formula & space group & case & theory & remark & result \\
\hline
In-Zn-O in the amorphous phase (In:Zn at. ratio 5:1) & - & O atom (neighbours In at 2.08 Å (which has 4 O), In at 2.12 Å (6 O), Zn at 2.24 Å (5 O), In at 2.25 Å (6 O); 2.97 Å from the defect) at an O vacancy (charge +1; the missing O was bonded to 3 In; nearest metals In at 1.8 Å, In at 2.0 Å, In at 2.2 Å, In at 3.6 Å and In at 3.6 Å) & HSE06 on r2SCAN geometries & a learned potential made the glass; this form is never the stable one in HSE06 & s contribution to the local spin moment in the PAW sphere 0.003 electrons; α minus β p-electron population in the atom's PAW sphere 0.055 electrons \\
zinc monoxide & P6₃mc, No. 186 & Cu replacing Zn at the I_2 fault, (0001) plane,, in the q = -1 charge state & r²SCAN & the charge may not stay on the guest & magnetic moment of the copper atom on the lattice site closest to the fault 0.26 μ_B; magnetic moment of Cu far from the fault 0.36 μ_B \\
a-InGaZnO₄ (cooling rate 270 K/ps) & - & Zn atom (bonded to 4 O; 2.01 Å from the defect) at an O vacancy (charge +2; the missing O was bonded to 1 In, 1 Ga and 1 Zn; nearest metals In at 1.9 Å, Zn at 2.0 Å, Ga at 2.5 Å, Ga at 3.1 Å and Ga at 3.3 Å) & LAK on r2SCAN geometries & such values missed their lab check; a learned potential made the glass & ⁶⁷Zn quadrupole coupling C_Q (eQV_zz/h) -22.3 MHz \\
amorphous form of Ga₂O₃ & - & O atom (neighbours Ga at 1.90 Å (which has 4 O), Ga at 1.93 Å (5 O), Ga at 1.93 Å (4 O)), quenched sample no. 2, free of defects, convolved with a 1 eV broadening function, energies calibrated on the observed peak of ZnO & r2SCAN with a full core hole & such values missed their lab check; a learned potential made the glass & oxygen K-edge photoabsorption onset (defined by σ reaching 0.25 Mb) 532.78 eV; absorption-weighted mean photon energy ⟨E⟩ at the O K edge from 528 to 548 eV 538.45 eV; oxygen K-edge absorption peak energy (1st of 4 peaks) 534.3 eV; absorption peak position E_peak at the O K edge (peak 2 of 4) 536.7 eV; position of the 3rd of 4 oxygen K-edge X-ray absorption peaks 539.1 eV; O K-edge XAS peak position (4th of 4 peaks) 546.5 eV \\
Ge-H bond cleavage in Ge(SiH₃)F₂-H (a cluster model of SiGe) by F⁻ in aqueous solution & - & 1 M etchant, 3 more waters treated explicitly, associative channel & ωB97M-V/C-PCM//B3LYP-D4 & this method missed its lab check; ωB97M-V's barriers for Ge and SiGe are far above those from measured etch rates & ΔG‡ at 25 °C (maximum rise in G from the reactants or any prior minimum) 135.1 kJ mol⁻¹; base-10 logarithm of the per-bond Eyring rate in s⁻¹ at 25 °C and an etchant concentration of 1 mol L⁻¹ -10.9 \\
B-substituted 4H-SiC (P63mc, 2.78% of Si atoms replaced, dopant density 1.3×10²¹ cm⁻³) & - & periodic neutral impurity centers of 3m symmetry, hexagonal site with a first shell of 4 C, pristine r2SCAN lattice vectors, non-SOC calculation & HSE06 on r2SCAN geometries & not checked against measurements; another form is close in energy, and other methods may prefer it & free holes per dopant 1 \\
Σ37 (750)[001] symmetric tilt grain boundary in fcc Al & - & - & r²SCAN & not checked against measurements & work of separation W_sep to relaxed, clean crystal surfaces 1.73 J m-2; ideal brittle fracture energy of the perfect lattice on the GB planes 2.31 J m-2 \\
α-aluminium trifluoride & R-3c, No. 167 & As atom occupying an Al lattice site & G₀W₀@r2SCAN + r2SCAN relaxation energies & an unsure finite-size correction; a charge may not be stable; the host's gap may be too narrow; not converged with the cell's size; not checked against measurements & (-/2-) thermodynamic transition level above the valence band edge 10.79 eV \\
moly disilicide & I4/mmm, No. 139 & self-supporting film (orientation (101), thickness 2.96 nm), 30 atomic layers thick, terminated on each side by Si 0.99 Å above the next Mo plane before relaxation, current in the [010] direction at 300 K & PBEsol + non-self-consistent spin-orbit coupling on rescaled r2SCAN geometries & not checked against measurements & G_ball/W (ΔE_F = -0.2 eV) 11.7 G₀/nm; G_ball/W (ΔE_F = -0.1 eV) 10.4 G₀/nm; G_ball/W (ΔE_F = +0.1 eV) 9.02 G₀/nm; G_ball/W (ΔE_F = +0.2 eV) 7.19 G₀/nm \\
dissociation of adsorbed NH into adsorbed H and N on Co/Si-terminated CoSi(100) & - & - & r2SCAN+rVV10//rev-vdW-DF2 & not checked against measurements; the energy of spin polarization is rev-vdW-DF2's; the slab's lower magnetic state isn't used & reaction energy E_rxn, non-interacting separate adsorbates 0.58 eV \\
a free-standing (100) film of 3 cation layers cut from polar orthorhombic (Pmn21) HfO2 & - & indexed on a 3.4 × 5.1 × 3.8 Å cell, bare & LDA on r2SCAN+rVV10 geometries & not checked against measurements & bulk energy of the parent phase with respect to monoclinic P21/c bulk 101.0 meV per cation \\
amorphous 1:1:4 indium-gallium-zinc oxide & - & Ga atom (neighbours O at 1.80, 1.82 and 1.84 Å; H at 1.71 Å; nearest metal Zn at 2.89 Å; 1.71 Å from the defect) at an O vacancy holding one H (charge +1; as H on metal; the missing O was bonded to 1 Ga and 2 Zn; nearest metals Zn at 1.9 Å, Ga at 1.9 Å, Zn at 2.3 Å, Zn at 3.5 Å and In at 3.6 Å) & HSE06 ΔSCF on r2SCAN geometries & not checked against measurements; a learned potential made the glass; without the cell's charged background, about 0.2 eV higher per unit of positive charge & ΔE_B(Ga 2p) with respect to the pristine-film Ga average 0.11 eV \\